Computed values

1. Si-site Sn at the (113) twin boundary in the C54 phase of TiSi2, substituting on the most open Si site, one solute atom per 0.72 nm², with a the shortest axis and c the longest: r²SCAN (remark: not checked against measurements) solute segregation energy, referenced to a substitutional site in bulk TiSi2 (negative values favour segregation) -1.06 eV